According to r2SCAN+rVV10, HfCo<sub>3</sub>B<sub>2</sub> (P6/mmm) has a contribution of {0001} to the surface area of the equilibrium crystal shape (ECS) of 0.9 %.
At the r2SCANh level, BiTaO4 (Pnna) shows a magnetization M of 0.0 μB per atom.
At the r2SCAN meta-GGA level, Si<sub>3</sub>As<sub>4</sub> (P-43m) shows a ΔE<sub>f</sub> of 0.0 eV/atom.
At the HSE06 hybrid DFT level, BaZn(CO<sub>3</sub>)F<sub>2</sub> (P6<sub>3</sub>/m) shows a ΔE<sub>f</sub> of -2.5 eV/atom.
At the HSE06 hybrid DFT level, LiGeSbTe<sub>3</sub> (Cm) shows a calculated minimum direct band gap of 0.40 eV and a calculated SOC-corrected band gap of 0.12 eV.
At the r2SCAN meta-GGA level, BaNd<sub>2</sub>O<sub>4</sub> (Pnma) shows a hydrogenic donor ionization energy E<sub>D</sub> of 31.6 meV, a donor Bohr radius of 9.7 Å and a static relative permittivity ε<sub>r</sub> screening a point charge of 23.0.
At the r2SCAN meta-GGA level, Ca<sub>2</sub>YSbO<sub>6</sub> (R-3) shows a crystal density of 4.80 g/cm³, a signed distance to the hull of all other phases (positive above) of 26 meV atom⁻¹ and a cohesion energy of 5.71 eV/atom.
According to RPBE, Sc<sub>5</sub>Al (001) (Cmcm) (slab: large) has a hydrogen adsorption energy calculated with the RPBE functional of -1.03 eV, a sulfur adsorption energy calculated with the RPBE functional of -3.33 eV and a ΔE_H* − ΔE_S* (RPBE) of 2.30 eV.
At the r2SCAN meta-GGA level, chalcopyrite ZnSiSb<sub>2</sub> shows a calculated energy band gap of 0.8 eV.
According to r2SCAN+U, CaY<sub>8</sub>Ni<sub>3</sub>F<sub>32</sub> (C2/m) has an average volume per atom of 13 Å^3/atom.
At the HSE06 hybrid DFT level, NaBeAs (P6<sub>3</sub>/mmc) shows a calculated energy band gap of 2.0 eV.
According to r2SCAN+rVV10, Hg<sub>2</sub>CdSe<sub>2</sub>S (P3m1) has an average volume per atom of 28 Å^3/atom.
Experimentally, CaGe4O9 (hexagonal) has a density of 4.61 g/cm³. According to r2SCAN meta-GGA, CaGe<sub>4</sub>O<sub>9</sub> (P321) has a crystal density of 4.60 g/cm³, a signed distance to the hull of all other phases (positive above) of 54 meV atom⁻¹ and a cohesion energy of 5.11 eV/atom.
According to optB86b-vdW, Mg<sub>2</sub>RhCu<sub>3</sub> (R-3m) has a ΔE<sub>f</sub> of -0.2 eV/atom.
At the r2SCAN+rVV10 level, 1T-HfTe<sub>2</sub> (P-3m1) shows a sliding barrier ΔE<sub>slide</sub> of 2.99 meV/Å² and an interlayer slip barrier (harder-to-shear interface if there are two) of 2.99 meV/Å².
At the r2SCAN meta-GGA level, Sc<sub>6</sub>Cu<sub>2</sub>O (C2/m) shows a modulus of rigidity of 40 GPa and an elastic modulus (E) of 103 GPa.
According to r2SCAN+U, Ba<sub>16</sub>Sc<sub>7</sub>TiMo<sub>8</sub>O<sub>48</sub> (Fmm2) has a ΔE<sub>f</sub> of -3.1 eV/atom.
According to G0W0 from r2SCAN, CsMoO<sub>2</sub>F<sub>3</sub> (Imma) has a calculated minimum direct gap minus fundamental gap from G0W0, excluding exciton binding of 0.03 eV.
According to r2SCAN meta-GGA, ordered Ta<sub>0.625</sub>Nb<sub>0.375</sub> (111) (P4/mmm) has a specific surface energy of 2.6 J m-2.
At the r2SCAN meta-GGA level, Ho<sub>8</sub>IrCu<sub>8</sub>Pb<sub>7</sub> (Fmm2) (treated as non-magnetic) shows a ΔE<sub>f</sub> of -0.5 eV/atom.
According to r2SCAN meta-GGA, orthorhombic TbFe6Ga6 (Immm) (remark: 4f moments left out) has a site magnetic moment (max.) of 2.46 Bohr magnetons, a magnetisation μ<sub>0M</sub> of 0.83 T, a spin polarization ratio at the Fermi energy (absolute value) of 45 % and an energy of the lowest non-ferromagnetic order relative to the ferromagnetic state of 8 meV per magnetic atom.
According to the study of a defect (r2SCAN, against HSE06's band edges), the point defect Au<sub>i</sub> in Ba<sub>3</sub>SrSi<sub>8</sub>O<sub>8</sub>N<sub>8</sub> (P1) has a ΔH<sub>f</sub> of the defect at E<sub>F</sub> = E<sub>VBM</sub> + E<sub>g</sub>/2 in its most favorable growth limit of 3.80 eV and a formation energy of interstitial Au at mid-gap, referenced to elemental Au of 3.74 eV.
At the r2SCAN+rVV10 level, In<sub>2</sub>Te<sub>5</sub>O<sub>13</sub> (P-1) shows a calculated energy band gap of 3.3 eV.
According to DD-r2SCANH with spin-orbit coupling, spinel CdIn2O4 (Fd-3m) has a calculated energy band gap of 3.4 eV.
According to r2SCAN+rVV10, Zr<sub>2</sub>Ta<sub>3</sub>Ge<sub>4</sub> (P2<sub>1</sub>/c) has an average volume per atom of 17 Å^3/atom.
At the r2SCAN meta-GGA level, CrAs (P63/mmc) shows a modulus of rigidity of 67 GPa and an elastic modulus (E) of 166 GPa.
At the r2SCAN+rVV10 level, RhSe<sub>2</sub>Cl<sub>7</sub> (12-1) (P2<sub>1</sub>/c) shows a specific surface energy of 0.1 J m-2.
According to r2SCAN+rVV10, Hg<sub>2</sub>SnSiP<sub>4</sub> (I-4) (remark: no self-trapped carrier was found) has a self-trapped hole (STH) binding energy of 0.00 eV.
At the r2SCAN+rVV10 level, CsPb<sub>2</sub>I<sub>5</sub> (101) (I4/mcm) shows a specific surface energy of 0.2 J m-2.
According to r2SCANh, In<sub>5</sub>As<sub>3</sub>Se<sub>3</sub> (Cm) has a ΔE<sub>f</sub> of -0.6 eV/atom.
According to r2SCAN meta-GGA, Y4GeN3 (P63/mmc) has an average volume per atom of 17 Å^3/atom.
At the the study of doping limits (r2SCAN, against HSE06's band edges) level, YAG (Y<sub>3</sub>Al<sub>5</sub>O<sub>12</sub>) shows a p-type Fermi level limit above E<sub>v</sub> of 0.84 eV and an n-type Fermi-level limit below E<sub>C</sub> of -0.16 eV.